{"formula": "Ni3SeO6", "sg": "R3", "xc": "DFT-PBEsol", "remark": "not the ground state", "magnetization M [μB/atom]": 0.59}
{"formula": "Cr4MoGe3", "sg": "I4/mcm", "xc": "DFT-PBE", "magnetization M [μB/atom]": 0.00}
{"formula": "RuNiC", "sg": "Fdd2", "xc": "DFT-PBE", "magnetization M [μB/atom]": 0.00}
{"formula": "MnSe", "sg": "R-3m", "case": "(0001) biaxial strain, ε = -1%", "xc": "DFT-HSE06", "magnetization M [μB/atom]": 0.00}
{"formula": "Ca2Ti2MnO8", "sg": "C2/m", "xc": "r2SCANh", "magnetization M [μB/atom]": 0.23}
{"formula": "MnFePd2", "sg": "Pmmm", "xc": "DFT-r2SCAN", "magnetization M [μB/atom]": 0.00}
{"formula": "GdOI", "sg": "Fddd", "xc": "PBE+U", "magnetization M [μB/atom]": 0.00}
{"formula": "Rb3MnNiO4", "sg": "Cmcm", "xc": "DFT-r2SCAN", "magnetization M [μB/atom]": 0.45}